Computed values

Calculations on VGaO3 (P63/mmc) with PBEsol yield a N(E) within ~0.4 eV of E_F of 0.603 states/eV per atom, a spin polarization P close to the Fermi level of 99.73 % and a highest spin magnetic moment among all atomic sites of 1.678 μB.

Calculations on La2Ni3PtGe4 (P-4m2, No. 115) with PBEsol yield a N(E) within ~0.4 eV of E_F of 0.611 states/eV per atom.

Calculations on Pt_Ni in TiNiP (Pnma, No. 62) (1 in 8) with SOGGA11 yield a N(E) within ~0.4 eV of E_F of 0.682 states/eV per atom.

Calculations on Cd_Nb (site 3 of 3) in BaNb7O9 (P4/mmm, No. 123) (7.14% Cd) with LDA yield a N(E) within ~0.4 eV of E_F of 0.322 states/eV per atom.

In the lab, FePt3 (Pm-3m) shows an ordered moment of 3.3 μB (Cu3Au type, for Fe, 0 K, saturation moment). Calculations on L12 FePt3 with r2SCAN+rVV10 (remark: not the ground state) yield a N(E) within ~0.4 eV of E_F of 0.826 states/eV per atom, a spin polarization P close to the Fermi level of -32.94 % and a highest spin magnetic moment among all atomic sites of 3.517 μB.

With PBEsol, we obtain for Ba3SrCa2Mg2 (Immm) a N(E) within ~0.4 eV of E_F of 1.226 states/eV per atom and an enthalpy of mixing ΔH_mix from the Immm end members Ba3Sr3Mg2 and Ba3Ca3Mg2 of -1.606 meV per atom.

Calculations on neutral V_Cu in LaCu2GaGe (I4mm, No. 107) (25-atom cell) with HSE06 yield a N(E) within ~0.4 eV of E_F of 0.330 states/eV per atom.

With r2SCAN+SOC, we obtain for neutral Ba_Mg in BaMgGa3 (I-4m2, No. 119) (25-atom cell) a N(E) within ~0.4 eV of E_F of 0.366 states/eV per atom.

Calculations on neutral Mg_In in SrMg5In2 (Immm, No. 71) (24-atom cell) with PBEsol (remark: doubtful: it relaxed to a cell whose proportions differ from the given one's by over 8%) yield a N(E) within ~0.4 eV of E_F of 0.405 states/eV per atom.

With HSE06+D3(BJ), we obtain for a neutral Pt-on-Te antisite (site 2 of 2) in Pt2Se3Te (P3m1) (36-atom cell) (remark: doubtful: the average over energy may be far from the value at the Fermi level itself, and can even change the other way) a N(E) within ~0.4 eV of E_F of 0.183 states/eV per atom.

With PBEsol, we obtain for In substituting for Zn in LaPdZnGe2 (I-4m2) (1 in 5) a N(E) within ~0.4 eV of E_F of 0.250 states/eV per atom.

Calculations on neutral V_Pd in Ta3Pd (Pm-3n, No. 223) (32-atom cell) with HSE06 yield a N(E) within ~0.4 eV of E_F of 0.722 states/eV per atom.

With rev-vdW-DF2, we obtain for La2PtPd5 (Pbam, No. 55) a N(E) within ~0.4 eV of E_F of 0.389 states/eV per atom.

With SCAN+rVV10, we obtain for MoWRu6Ge8 (R3) a N(E) within ~0.4 eV of E_F of 0.558 states/eV per atom.

Calculations on O_N (site 2 of 3) in Ti4V2C3N3 (P3m1, No. 156) (16.7% O) with WC yield a N(E) within ~0.4 eV of E_F of 0.463 states/eV per atom.

With r2SCAN, we obtain for Zn_Pd in palladium diselenide (Pa-3, No. 205) (1 in 8) a N(E) within ~0.4 eV of E_F of 0.534 states/eV per atom.